CdI2, free-standing 2D crystal by r²SCAN -> ionization potential 6.71 eV
MgY3Ag4 in P4/mmm, neutral Ag vacancy, 32-atom cell, from the pure elements by HSE06 (remark: doubtful: it includes the strain energy of another functional's geometry) -> formation energy 1.17 eV
Ti3Nb2C4 in C2/m, N substituting for C (next to 1 Nb and 5 Ti), 1 in 12 by r2SCAN+rVV10 -> substitution energy -1.98 eV
tetragonal ordered CoIn0.2Al0.8 in P4/mmm, tetragonal, (110) face, 8.0 Å film by HSE06 -> theoretical band gap 0.00 eV
half-Heusler RuZrSb, (110) face, 11.1 Å film by LDA (remark: doubtful: it includes the strain energy of another functional's geometry) -> surface energy 1.70 J/m²
triclinic Sn5Ge3Si4 in P1, triclinic, neutral vacancy on the Si sublattice (V_Si) (next to 2 Ge, 1 Si and 1 Sn), 24-atom cell, from the pure elements by LAK (remark: doubtful) -> formation energy 1.34 eV
Pd8Zn2P in P4/mmm, Hg substituting for Zn, 1 in 8 by HSE06 -> density of states within about 0.4 eV of the Fermi level 0.402 states/eV per atom
hexagonal MgRbCl3 in P63/mmc, hexagonal, neutral vacancy on the Rb sublattice (V_Rb) (site 2 of 2), 40-atom cell by r²SCAN -> mean outward shift of the defect site's first shell of neighbours 0.025 Å, largest shift of a host atom 0.114 Å
trigonal Pb3Se2Te in P-3m1, trigonal, (11-20) face, 8.8 Å film by PBEsol -> surface energy 0.35 J/m²
rhombohedral KN3 in R-3m, rhombohedral, (11-20) face, 4.1 Å film by optB88-vdW -> theoretical band gap 4.53 eV
ε-InSe in P-6m2, hexagonal, Mo dopant on an In site (Mo_In) (site 2 of 2), 1 in 16 by HSE06 (remark: doubtful: it includes the strain energy of another functional's geometry) -> substitution energy 2.77 eV
trigonal AlWNbC in P-3m1, trigonal, Hg dopant on an Al site (Hg_Al), 1 in 8 by r2SCAN-L (remark: doubtful: it includes the strain energy of another functional's geometry) -> substitution energy 1.49 eV
CdHg2S3 in Cc, (010) surface, 18.6 Å film by PBEsol+D3(BJ) -> electron affinity 5.11 eV
tetragonal ordered Sr2.5Ca0.5Zn2 in P4/mmm, tetragonal, (110) face, 8.2 Å film by LDA -> surface energy 0.85 J/m²
hexagonal Zn3Cu2Y in P6/mmm, hexagonal, Au dopant on a Cu site (Au_Cu), 1 in 12 by HSE06 -> density of states within about 0.4 eV of the Fermi level 0.390 states/eV per atom
tetragonal Co5Mn in P4/mmm, tetragonal by PBEsol (remark: doubtful) -> volume 10.3 Å³ per atom